DFT results

At the BEEF-vdW on rev-vdW-DF2 geometries level, an ordered monolayer of the thiol C12H23F3S (R-SH → RS* + ½ H2, R = 12,12,12-trifluorododecyl) on bare Cu(100) (remark: this kind of calculation missed its lab check; without the metal adatoms that real thiolates bind) shows a packing density with the lowest energy per molecule (out of 3.16, 3.94 and 4.51) of 4.51 molecules/nm².
At the scalar-relativistic r²SCAN level, an isolated pair of neutral Mo and Ir atoms (lowest electronic state found, spin-unrestricted) shows a net number of unpaired spins (0.45 Å apart) of 3, a net number of unpaired spins (0.5 Å apart) of 5, a net number of unpaired spins (0.6 Å apart) of 5, a net number of unpaired spins (0.7 Å apart) of 5, a net number of unpaired spins (0.8 Å apart) of 3 and a net number of unpaired spins (0.9 Å apart) of 3.